Computed values

- orthorhombic Mo₂RhPt (Cmmm), strained +6.75% in shear between [100] and [010]: WC D(E) averaged from about 0.2 eV below to about 0.2 eV above EF 0.761 states/eV per atom, mean Fermi velocity ⟨vF⟩ 4.496 10⁵ m/s
- tetragonal Ti₂CoAl₅ (P4/mmm): r2SCAN D(E) averaged from about 0.2 eV below to about 0.2 eV above EF 0.460 states/eV per atom, DOS spin polarization near EF -29.82 %, largest on-site spin moment 1.439 μ_B
- orthorhombic MoPt₂ (Immm): revTPSS D(E) averaged from about 0.2 eV below to about 0.2 eV above EF 0.611 states/eV per atom, mean Fermi velocity ⟨vF⟩ 5.347 10⁵ m/s
- Cu2MoBr6 (R-3): r²SCAN+rVV10 D(E) averaged from about 0.2 eV below to about 0.2 eV above EF 0.557 states/eV per atom, DOS spin polarization near EF 98.63 %, largest on-site spin moment 2.097 μ_B
- tetragonal CsO2 (I4/mmm), +2.4% biaxial strain in the (001) plane: optB88-vdW (remark: doubtful: the average over energy may be far from the value at the Fermi level itself, and can even change the other way) D(E) averaged from about 0.2 eV below to about 0.2 eV above EF 2.326 states/eV per atom
- CuTl5 (P4/mmm): HSE06 D(E) averaged from about 0.2 eV below to about 0.2 eV above EF 0.394 states/eV per atom
- monoclinic cobalt digermanide (C2/m), (001) biaxial strain, ε = +1%: PBEsol D(E) averaged from about 0.2 eV below to about 0.2 eV above EF 0.495 states/eV per atom, energy relative to the unstrained structure 2.114 meV atom⁻¹, mean in-plane stress (negative in compression) 2.277 GPa
- cubic Sr₂HfMoO₆ (Fm-3m): PBEsol+SOC D(E) averaged from about 0.2 eV below to about 0.2 eV above EF 0.419 states/eV per atom
- trigonal BaHg₂P₂ (P-3m1): PBEsol D(E) averaged from about 0.2 eV below to about 0.2 eV above EF 0.068 states/eV per atom, Hill shear modulus 22.60 GPa, polycrystalline Young's modulus (Hill) 60.07 GPa, C11 117.1 GPa, C12 36.67 GPa, C13 33.49 GPa
- tetragonal Nb₇Ru (I4/mmm): vdW-DF-cx D(E) averaged from about 0.2 eV below to about 0.2 eV above EF 0.792 states/eV per atom
- Mg2La2Sb2As (I4/mmm): HSE06 D(E) averaged from about 0.2 eV below to about 0.2 eV above EF 0.315 states/eV per atom, Hill shear modulus 34.28 GPa, polycrystalline Young's modulus (Hill) 84.99 GPa, C11 118.7 GPa, C12 30.34 GPa, C13 20.36 GPa
- hexagonal Hf₃Nb₃Ge₂Si (P-62m): r2SCAN D(E) averaged from about 0.2 eV below to about 0.2 eV above EF 0.503 states/eV per atom
- Co2NiIn (P4/mmm): LDA D(E) averaged from about 0.2 eV below to about 0.2 eV above EF 1.447 states/eV per atom, mean Fermi velocity ⟨vF⟩ 1.706 10⁵ m/s, DOS spin polarization near EF -75.80 %, largest on-site spin moment 1.278 μ_B
- Ga5N2PAs2 (R3m), -1.6% biaxial strain in the (0001) plane: r2SCAN D(E) averaged from about 0.2 eV below to about 0.2 eV above EF 0.055 states/eV per atom, energy relative to the unstrained structure 5.872 meV atom⁻¹, mean in-plane stress (negative in compression) -3.397 GPa
- hexagonal Ti₄Ni₃ (P6/mmm): r²SCAN+rVV10 D(E) averaged from about 0.2 eV below to about 0.2 eV above EF 0.951 states/eV per atom
- trigonal Cu₂HfP₂ (P-3m1), (0001) biaxial strain, ε = -1.5%: r2SCAN D(E) averaged from about 0.2 eV below to about 0.2 eV above EF 0.117 states/eV per atom, energy relative to the unstrained structure 6.263 meV atom⁻¹, mean in-plane stress (negative in compression) -4.410 GPa